## [CrCl(H2O)5]²⁺(aq), octahedral quartet, three unpaired electrons
B3LYP-D4/C-PCM with no outer waters results
O-H bond length of the most positive H: 0.974 Å
zero-point energy: 337.2 kJ/mol
coordination number of Cr: 6

## Ag(C2H3N3)(H2O)2⁺ (aq), distorted T-shaped, singlet, ligand bound by 1 ring N, protonated at ring N; ligand, in any protonation state: 1,2,4-triazole
B3LYP-D4/C-PCM with no outer waters results
O-H bond length of the most positive H: 0.971 Å
zero-point energy: 284.4 kJ/mol
coordination number of Ag: 3

## aqueous [Ag(OH)(H2O)], linear, singlet
B3LYP-D4/C-PCM with no outer waters results
O-H bond length of the most positive H: 0.972 Å
zero-point energy: 93.8 kJ/mol
coordination number of Ag: 2

## [Zr(C2H2O3)(OH)2(H2O)3] dissolved in water, distorted pentagonal bipyramidal, singlet, ligand bound by 1 alcohol O and 1 carboxyl O; ligand, in any protonation state: glycolate
B3LYP-D4/C-PCM with no outer waters results
O-H bond length of the most positive H: 0.971 Å
zero-point energy: 374.2 kJ/mol
coordination number of Zr: 7